{"compound": "cyclo[C(CH2CH3)CH2CH2CH2CH]* on Mo(110)", "method": "rev-vdW-DF2", "zero-point energy change on adsorption (ΔZPE) [eV]": -0.11, "net Bader charge of the adsorbate [e]": -0.75, "Δφ on adsorption at 1.12 nm² per adsorbate [eV]": -0.92, "top harmonic vibrational frequency of the adsorbed species [1/cm]": 3010}
{"compound": "CH3CH2CHCH2/Ir(111) adsorption system", "method": "rev-vdW-DF2", "zero-point energy change on adsorption (ΔZPE) [eV]": 0.03, "net Bader charge of the adsorbate [e]": -0.09, "Δφ on adsorption at 1.03 nm² per adsorbate [eV]": -0.60, "top harmonic vibrational frequency of the adsorbed species [1/cm]": 3013}
{"compound": "Ni(Me-amd)2 adsorbed on Ni/Si-terminated NiSi(111)", "system": "Me-amd: N,N'-dimethylacetamidinate", "method": "rev-vdW-DF2", "zero-point energy change on adsorption (ΔZPE) [eV]": 0.12, "net Bader charge of the adsorbate [e]": -1.37, "Δφ on adsorption at 1.54 nm² per adsorbate [eV]": -1.45, "top harmonic vibrational frequency of the adsorbed species [1/cm]": 3074}
{"compound": "MoCl4 on Si-terminated hexagonal MoSi2(10-11)", "method": "rev-vdW-DF2", "remark": "the surface itself rearranges; some starts fell apart, so it may be short-lived", "zero-point energy change on adsorption (ΔZPE) [eV]": 0.03, "net Bader charge of the adsorbate [e]": -1.14, "Δφ on adsorption at 1.07 nm² per adsorbate [eV]": 0.34, "top harmonic vibrational frequency of the adsorbed species [1/cm]": 344}
{"compound": "CF2CO/Ru(0001) adsorption system", "method": "rev-vdW-DF2", "zero-point energy change on adsorption (ΔZPE) [eV]": 0.01, "net Bader charge of the adsorbate [e]": -0.84, "Δφ on adsorption at 1.02 nm² per adsorbate [eV]": 0.32, "top harmonic vibrational frequency of the adsorbed species [1/cm]": 1245}
{"compound": "TiF4 on the Si/Ti-terminated C54 TiSi2(131) surface (a < b < c setting)", "method": "rev-vdW-DF2", "remark": "some starts fell apart, so it may be short-lived", "zero-point energy change on adsorption (ΔZPE) [eV]": 0.01, "net Bader charge of the adsorbate [e]": -0.65, "Δφ on adsorption at 1.11 nm² per adsorbate [eV]": 0.99, "top harmonic vibrational frequency of the adsorbed species [1/cm]": 698}
{"compound": "HCHO/Rh(111) adsorption system", "method": "rev-vdW-DF2", "zero-point energy change on adsorption (ΔZPE) [eV]": 0.08, "net Bader charge of the adsorbate [e]": -0.42, "Δφ on adsorption at 1.01 nm² per adsorbate [eV]": -0.21, "top harmonic vibrational frequency of the adsorbed species [1/cm]": 2984}